MgO (magnesium monoxide), pair made of magnesium-site sodium and a missing magnesium atom, charge 0, spin 3/2, about Cs symmetry, nucleus: O with 4 Mg at 2.02 to 2.17 Å and 1 Na at 2.25 Å, with the most spin, mean of 2 alike | DD-PBE0 on HSE06 geometries | isotropic hyperfine interaction with the oxygen-17 nucleus -15.4 MHz | anisotropic part b of the ¹⁷O hyperfine interaction (A∥ = a_iso + 2b) -41.6 MHz | ¹⁷O NQCC -16.3 MHz | N↑ − N↓ in the atom's Voronoi cell 0.855 electrons
NiCl2(10-14), ligand transfer Cl* + Zn(CH3)2 → CH3* + ZnCl(CH3), which hands CH3 to a top Ni atom (originally bonded to 5 Cl), 1.44 nm² cell | RPBE//r²SCAN+rVV10 (remark: not checked against measurements; its electronic state is in doubt; the product has a lower form) | reaction energy from the separated reactants to the separated products 0.29 eV
(CH₃)₃CNH₂* decomposition to CH₃C(CH₂)(CH₃)NH₂* and H* on the (111) face of iridium carrying 3.1 acetylacetonate groups per square nanometer, 1.61 nm² cell, acac: acetylacetonate | harmonic transition-state theory on RPBE//rev-vdW-DF2 (remark: the layer rearranges into a higher form than its reference, and a lower one may exist; the layer has a lower arrangement that the search missed; the search may have missed a lower arrangement of the layer; may be too fast, as any rise to the separated fragments isn't counted; the reactant is unbound in this method, so this means little) | log10 of the forward rate constant in s⁻¹ at 200 °C 6.0 | log10 of the forward rate constant in s⁻¹ at 300 °C 7.2 | log10 of the forward rate constant in s⁻¹ at 400 °C 8.0
TiN(111) capped by a complete NH layer occupying the next N layer's sites, reaction N-H* + AlMe3 → N-AlMe2* + CH4 (first ligand exchange), 0.93 nm² simulation cell | r²SCAN+rVV10 | Bader atomic charge Q(N) of the reacting atom in the transition-state structure -1.78 e | Bader atomic charge Q(H) of the reacting atom in the transition-state structure 0.34 e | Bader atomic charge Q(Al) of the reacting atom in the transition-state structure 2.42 e | Bader atomic charge Q(C) of the reacting atom in the transition-state structure -0.53 e
InGaZnO₄ (indium gallium zinc oxide) [P2/m, no. 10], gallium-site rhenium, Ga and Zn ordered in rows, charge +1, spin 3/2, about C1 symmetry, nucleus: O with 1 Ga at 1.87 Å, 1 Re at 1.99 Å and 1 Zn at 2.08 Å, 1.99 Å from the atom with the most spin | PBEsol on HSE06 geometries | isotropic hyperfine interaction with the oxygen-17 nucleus -27.0 MHz | anisotropic part b of the ¹⁷O hyperfine interaction (A∥ = a_iso + 2b) 3.71 MHz | ¹⁷O NQCC 5.05 MHz | N↑ − N↓ in the atom's Voronoi cell 0.154 electrons
sinoite (disilicon dinitride oxide), silicon-site chromium, total magnetic moment 3 μB for q = -3 and 4 μB for q = -4 | HISS (remark: one charge is never the lowest (negative U); the same atoms are lower as another defect; the spin is unsure; an unsure charge correction; this method missed its lab check) | (3-/4-) level relative to the valence band maximum 6.60 eV | (3-/4-) level's depth below the conduction band minimum 0.83 eV
ordered Ga₀.₂₅Al₀.₇₅P [P-43m, no. 215], platinum in an interstitial position, chemically ordered alloy | r²SCAN with HSE06 band edges (remark: a lower state may be missing; a charge may not be stable) | highest stable defect charge state 2 e
silver at the coincidence-lattice interface of iridium (111) with the oxygen-terminated (0001) face of α-quartz SiO₂, A = 0.83 nm² per solute, coincidence lattice of 13:4 surface meshes, azimuthal rotation 13.9°, SiO₂ strained by -0.4% and -0.4% | r2SCAN (remark: this method missed its lab check; an idealized interface, with no sites tried inside the SiO2; the partner has distorted; the fracture surfaces are metastable; the bare oxygen-rich face may have a lower form) | change in Griffith work of interfacial separation per solute atom (Rice-Wang, negative if embrittling), solute on the iridium fracture surface 0.29 eV | ΔW_sep (solute on the Ir fracture surface) 0.06 J/m^2
initially bare HfO₂(-111) (monoclinic phase) + 1.5 HBr/nm² adsorbed, in-plane supercell area: 1.31 nm2 | r²SCAN+rVV10 | E_VBM − E_vac for the upper half of the slab -6.99 eV | conduction band minimum of the slab's upper half relative to vacuum -2.62 eV
(111) face of bare silver, ordered monolayer of the carboxylic acid C13H23F3O2 (R-COOH → RCOO* + ½ H2, R = 12,12,12-trifluorododecyl), grafting density 3.47 molecules/nm², 1 per simulation cell | optB88-vdW on rev-vdW-DF2 geometries (remark: not checked against measurements) | energy change per molecule on reaction of the gas with the uncoated surface (negative if energy is released) -1.74 eV
ordered Ga₀.₈₇₅Al₀.₁₂₅As [F-43m, no. 216], aluminum-site iridium, chemically ordered alloy | DD-RSH-CAM (remark: a lower state may be missing; unreliable, as a larger cell changes the relaxation energy greatly) | reorganisation energy λ for hole capture by a centre of charge -1 0.13 eV | average vibrational quantum for hole capture by a center of charge -1 25 meV
ordered Ga₀.₇₅Al₀.₂₅P [P-43m, no. 215], phosphorus-site hydrogen, chemically ordered alloy | r²SCAN with HSE06 band edges (remark: a charge may not be stable) | (0/-) level relative to the valence band maximum 1.65 eV | (0/-) level's depth below the conduction band minimum 0.64 eV | (-/2-) level relative to the valence band maximum 1.80 eV | (-/2-) level's depth below the conduction band minimum 0.49 eV
TDMASn adsorption on bare Ti(0001), coverage 0.84 per nm², reacted: split into SnC2H6N (on Ti), C2H5N (on Ti), 3 × H (on Ti), C2H6N (on Ti) and C2H4N (on Ti), 3 Sn-N and 3 C-H bonds opened | vdW-DF2 (remark: the same calculation in r2SCAN+rVV10 missed its lab check; may include a change of the slab's magnetic state) | reactive adsorption energy from the gas (negative if exothermic) -9.40 eV
clean (111) surface of nickel, surface Ni atom (bonded to 9 Ni, and to N of the adsorbate; 0.1 Å above the adsorbate-free surface's top heavy atom; one of 4 alike) beside the adsorbed product of the step N2H4 → NH2* + NH2* (N2H4 dissociates at its N-N bond), surface coverage 1.20 nm⁻² | RPBE ΔSCF on r²SCAN+rVV10 geometries (remark: the product may have lower forms; about the mean of a spin-split line) | Ni 2p3/2 relative binding energy (substrate line set to zero) 0.10 eV
Ni₂Al₃ [P-3m1, no. 164], freestanding NW (wire axis ∥ [2-1-10], D = 1.08 nm), 27 atoms per unit cell, composition Al₁₆Ni₁₁, T = 300 K, transport along the wire axis | PBEsol on rescaled r²SCAN geometries (remark: not checked against measurements) | ballistic conductance at E − E_F = -0.2 eV 6.95 G₀ | ballistic conductance at E − E_F = -0.1 eV 5.65 G₀ | ballistic conductance at E − E_F = +0.1 eV 6.34 G₀ | ballistic conductance at E − E_F = +0.2 eV 5.70 G₀
a-In–Ga–Zn–O with cation ratio In:Ga:Zn = 1:4:1, O atom (bonded to 2 Ga and 1 Zn; 2.69 Å from the defect) at an O vacancy holding one H (charge +1; as H on metal; the missing O was bonded to 1 In and 2 Ga; nearest metals Ga at 1.8 Å, Ga at 1.9 Å, In at 2.4 Å, Ga at 3.2 Å and Ga at 3.5 Å) | LAK on r²SCAN geometries (remark: such values missed their lab check; a learned potential made the glass) | ¹⁷O quadrupole coupling C_Q (eQV_zz/h) -4.84 MHz